{"compound": "Ni2SbTe", "space_group": "P-3m1, No. 164", "method": "r²SCAN+rVV10", "bandwidth of hyperbolic dispersion [eV]": 0.00, "avg. Im ε_inter for λ from 800 to 2500 nm": 41}
{"compound": "Sr3Pd2Sn3", "space_group": "C2/m, No. 12", "method": "r²SCAN", "bandwidth of hyperbolic dispersion [eV]": 0.00, "avg. Im ε_inter for λ from 800 to 2500 nm": 33}
{"compound": "SrAg3Se3", "space_group": "R-3", "method": "r²SCAN+rVV10", "bandwidth of hyperbolic dispersion [eV]": 0.00, "avg. Im ε_inter for λ from 800 to 2500 nm": 6.5}
{"compound": "Ni5CuGa4", "space_group": "P4/mmm, No. 123", "method": "r²SCAN", "bandwidth of hyperbolic dispersion [eV]": 0.00, "avg. Im ε_inter for λ from 800 to 2500 nm": 20}
{"compound": "Au4In2AlSn3", "space_group": "P3m1, No. 156", "method": "r²SCAN", "bandwidth of hyperbolic dispersion [eV]": 0.00, "avg. Im ε_inter for λ from 800 to 2500 nm": 54}
{"compound": "AsTeSe4", "space_group": "C2/m, No. 12", "method": "r²SCAN+rVV10", "bandwidth of hyperbolic dispersion [eV]": 0.00, "avg. Im ε_inter for λ from 800 to 2500 nm": 3.8}
{"compound": "Zr3RhGa3", "space_group": "Cmcm, No. 63", "method": "r²SCAN", "bandwidth of hyperbolic dispersion [eV]": 0.00, "avg. Im ε_inter for λ from 800 to 2500 nm": 36}
{"compound": "MgIn5Sn", "space_group": "P4/mmm, No. 123", "method": "r²SCAN", "bandwidth of hyperbolic dispersion [eV]": 0.00, "avg. Im ε_inter for λ from 800 to 2500 nm": 71}
{"compound": "Ca2YScSe4", "space_group": "P2/m, No. 10", "method": "r²SCAN", "bandwidth of hyperbolic dispersion [eV]": 0.10, "avg. Im ε_inter for λ from 800 to 2500 nm": 3.3}
{"compound": "CuSn2SeS3", "space_group": "R-3m, No. 166", "method": "r²SCAN", "bandwidth of hyperbolic dispersion [eV]": 0.00, "avg. Im ε_inter for λ from 800 to 2500 nm": 1.7}
{"compound": "Ti4PdCu", "space_group": "P4/mmm, No. 123", "method": "r²SCAN", "bandwidth of hyperbolic dispersion [eV]": 0.00, "avg. Im ε_inter for λ from 800 to 2500 nm": 43}
{"compound": "Ir2CuGa2", "space_group": "P4/mbm, No. 127", "method": "r²SCAN", "bandwidth of hyperbolic dispersion [eV]": 0.00, "avg. Im ε_inter for λ from 800 to 2500 nm": 34}
{"compound": "BaZn9Al2", "space_group": "I4_1/amd, No. 141", "method": "r²SCAN", "bandwidth of hyperbolic dispersion [eV]": 0.00, "avg. Im ε_inter for λ from 800 to 2500 nm": 66}
{"compound": "Ba2Pt3AgGa4", "space_group": "P-4m2, No. 115", "method": "r²SCAN", "bandwidth of hyperbolic dispersion [eV]": 0.00, "avg. Im ε_inter for λ from 800 to 2500 nm": 39}
{"compound": "LaAgZn3", "space_group": "Cmcm, No. 63", "method": "r²SCAN", "bandwidth of hyperbolic dispersion [eV]": 0.00, "avg. Im ε_inter for λ from 800 to 2500 nm": 44}
{"compound": "Ca2Ag2Ge", "space_group": "C2/c", "method": "r²SCAN", "bandwidth of hyperbolic dispersion [eV]": 0.00, "avg. Im ε_inter for λ from 800 to 2500 nm": 32}
{"compound": "Ta2Nb4W", "space_group": "P-1, No. 2", "method": "r²SCAN", "bandwidth of hyperbolic dispersion [eV]": 0.00, "avg. Im ε_inter for λ from 800 to 2500 nm": 21}
{"compound": "Sc3Te2S2", "space_group": "C2/m, No. 12", "method": "r²SCAN", "bandwidth of hyperbolic dispersion [eV]": 0.10, "avg. Im ε_inter for λ from 800 to 2500 nm": 5.1}
{"compound": "La3Mg7Ag4", "space_group": "C2/m, No. 12", "method": "r²SCAN", "bandwidth of hyperbolic dispersion [eV]": 0.00, "avg. Im ε_inter for λ from 800 to 2500 nm": 47}
{"compound": "LaRh2In5", "space_group": "Immm", "method": "r²SCAN", "bandwidth of hyperbolic dispersion [eV]": 0.00, "avg. Im ε_inter for λ from 800 to 2500 nm": 36}
{"compound": "Mg2In5Ga2", "space_group": "P-1, No. 2", "method": "r²SCAN", "bandwidth of hyperbolic dispersion [eV]": 0.00, "avg. Im ε_inter for λ from 800 to 2500 nm": 78}
{"compound": "Y4In5Ga2", "space_group": "P2/m", "method": "r²SCAN", "bandwidth of hyperbolic dispersion [eV]": 0.00, "avg. Im ε_inter for λ from 800 to 2500 nm": 37}
{"compound": "Mg2Pt3Ge", "space_group": "P6_3/mmc, No. 194", "method": "r²SCAN", "bandwidth of hyperbolic dispersion [eV]": 0.00, "avg. Im ε_inter for λ from 800 to 2500 nm": 34}
{"compound": "CaRhIn6", "space_group": "P4/mmm, No. 123", "method": "r²SCAN", "bandwidth of hyperbolic dispersion [eV]": 0.00, "avg. Im ε_inter for λ from 800 to 2500 nm": 31}
{"compound": "PtAlSe4", "space_group": "P2/m", "method": "r²SCAN+rVV10", "bandwidth of hyperbolic dispersion [eV]": 0.70, "avg. Im ε_inter for λ from 800 to 2500 nm": 7.0}
{"compound": "LaNi2Ag3", "space_group": "P6/mmm, No. 191", "method": "r²SCAN", "bandwidth of hyperbolic dispersion [eV]": 0.00, "avg. Im ε_inter for λ from 800 to 2500 nm": 52}
{"compound": "Nb3Mo2Rh", "space_group": "P4/mmm, No. 123", "method": "r²SCAN", "bandwidth of hyperbolic dispersion [eV]": 0.00, "avg. Im ε_inter for λ from 800 to 2500 nm": 63}
{"compound": "Zr2AgN", "space_group": "Cmcm, No. 63", "method": "r²SCAN", "bandwidth of hyperbolic dispersion [eV]": 0.00, "avg. Im ε_inter for λ from 800 to 2500 nm": 37}
{"compound": "AlHf3N2", "space_group": "P63/mmc", "method": "r²SCAN", "bandwidth of hyperbolic dispersion [eV]": 0.00, "avg. Im ε_inter for λ from 800 to 2500 nm": 30}
{"compound": "LaPt2GaAl", "space_group": "I-4m2", "method": "r²SCAN", "bandwidth of hyperbolic dispersion [eV]": 0.00, "avg. Im ε_inter for λ from 800 to 2500 nm": 30}
{"compound": "SrIrPd2Al4", "space_group": "R-3m, No. 166", "method": "r²SCAN", "bandwidth of hyperbolic dispersion [eV]": 0.00, "avg. Im ε_inter for λ from 800 to 2500 nm": 21}
{"compound": "La2AuGa10", "space_group": "I4/mmm, No. 139", "method": "r²SCAN", "bandwidth of hyperbolic dispersion [eV]": 0.00, "avg. Im ε_inter for λ from 800 to 2500 nm": 44}